First-principles data

With r2SCAN meta-GGA, we obtain for the (0001) surface of Li2Sm2Zn15 in R-3m (remark: on the SmZn3 side of (0001), next to Sm and Zn) a ΔE‡_diss(N2*, r²SCAN) of 1.70 eV, a ΔE‡_diss from N2(g) (r²SCAN) of 1.26 eV, a DFT-r2SCAN energy of side-by-side N2 dissociation products of 0.04 eV and an E_TS for N2 dissociation in r2SCAN of 1.264 eV. Calculations on Fe3Co (100) in P4/mmm with r2SCAN meta-GGA (remark: on the Fe side of (100), next to Fe) yield a ΔE‡_diss(N2*, r²SCAN) of 1.52 eV, a ΔE‡_diss from N2(g) (r²SCAN) of 0.54 eV, a DFT-r2SCAN energy of side-by-side N2 dissociation products of -0.25 eV and an E_TS for N2 dissociation in r2SCAN of 0.541 eV. Calculations on GaTi4N3 (10-10) in P63/mmc with r2SCAN meta-GGA (remark: on (10−10), next to Ga and Ti) yield a ΔE‡_diss(N2*, r²SCAN) of 1.21 eV, a ΔE‡_diss from N2(g) (r²SCAN) of 0.39 eV and an E_TS for N2 dissociation in r2SCAN of 0.393 eV. Calculations on YIn2 (001) in I41/amd with r2SCAN meta-GGA (remark: on (001), next to In and Y) yield a ΔE‡_diss(N2*, r²SCAN) of 1.28 eV, a ΔE‡_diss from N2(g) (r²SCAN) of 0.81 eV, a DFT-r2SCAN energy of side-by-side N2 dissociation products of -0.53 eV and an E_TS for N2 dissociation in r2SCAN of 0.806 eV.